Compound & Space group & Functional & Maximum atomic magnetic moment μ_max [μ_B] & Magnetization [T] & Magnitude of the spin polarization at the Fermi level [%] & Energy gain of the FM state over the most stable alternative spin configuration [meV per magnetic atom] \\
\hline
TiNi3 & I4/mmm & r2SCAN & 0.10 & 0.03 & 18 & 0.0 \\
Mn3Co2Si3 & Pn-3m & PBE & 2.58 & 0.40 & 100 & 116 \\